We ran PBEsol on Nb2C (Pnma) and found that its unit cell dimension a is 10.87 Å, its b lattice parameter is 3.073 Å and its lattice parameter c is 4.948 Å.
We ran r2SCAN on a substitutional Hg impurity at the Ag site in AgInPtO4 (Imma, no. 74) (1 out of 4) and found that its unit cell dimension a is 6.301 Å, its b lattice parameter is 6.615 Å, its lattice parameter c is 9.156 Å, its ⟨d⟩ from the doped site to its 4 NNs is 2.306 Å and its volume change per atom is 1.026 %.